Computed values

With HSE06 hybrid DFT, we obtain for NaCa$_2$Al$_2$(PO$_4$)$_2$(OH)F$_4$·2H$_2$O (P2$_1$/m, No. 11) a calculated band gap of 7.60 eV. With HSE06 hybrid DFT, we obtain for antifluorite sodium selenide a calculated band gap of 3.05 eV. With HSE06 hybrid DFT, we obtain for AcCO (C2/m, No. 12) a calculated band gap of 4.60 eV. Calculations on Na$_2$HoSbS$_4$ (P2/m, No. 10) with HSE06 hybrid DFT (remark: 4f levels left out) yield a calculated band gap of 2.09 eV. Calculations on RaCa$_4$Te$_5$ (C2/m, No. 12) with HSE06 hybrid DFT yield a calculated band gap of 2.29 eV. Calculations on Cd$_2$ZnTe$_2$Se (Cmc2$_1$, No. 36) with HSE06 hybrid DFT yield a calculated band gap of 1.75 eV. Calculations on CoNi3Cu2 (P-3m1) with r2SCAN meta-GGA yield a calculated band gap of 0.00 eV. With HSE06 hybrid DFT, we obtain for FeV2S4 (P1) a calculated band gap of 1.21 eV. With HSE06 hybrid DFT, we obtain for FeCo$_4$Zn (Cmmm, No. 65) a calculated band gap of 0.00 eV. With r2SCAN meta-GGA, we obtain for Zr$_6$CoSb$_2$ (P-62m, No. 189) a calculated band gap of 0.00 eV. With r2SCAN meta-GGA, we obtain for Ca$_2$Ru$_3$B$_5$ (C2, No. 5) a calculated band gap of 0.00 eV. Calculations on Rb$_2$In$_2$SnO$_6$ (C2/m, No. 12) with HSE06 hybrid DFT yield a calculated band gap of 3.79 eV. Calculations on Ti$_3$P (I-4, No. 82) with r2SCAN meta-GGA yield a calculated band gap of 0.00 eV. With HSE06 hybrid DFT, we obtain for Na$_2$Cu$_2$MnSe$_4$ (C2/m, No. 12) a calculated band gap of 0.00 eV. With HSE06 hybrid DFT, we obtain for LiTaS$_3$ (C2/m, No. 12) a calculated band gap of 1.78 eV. With HSE06 hybrid DFT, we obtain for ZnInGaTe2Se2 (P1) a calculated band gap of 1.93 eV.